Simulation summary

formula	space group	case	functional	BTE-calculated mean phonon thermal conductivity κph at room temperature using the r²SCAN functional [W/mK]	lattice thermal conductivity along the least conductive direction at room temperature (BTE, r2SCAN) [W/mK]	lattice thermal conductivity anisotropy ratio κ_max/κ_min at room temperature (BTE, r2SCAN)	mean phonon Γ/ω at room temperature (r2SCAN BTE) [%]	relative coherence contribution to the lattice thermal conductivity at room temperature (BTE, r2SCAN) [%]
YBO3	R-3c	temperature: 300	Boltzmann equation in r²SCAN	6.48	6.46	1.01	2.03	5.17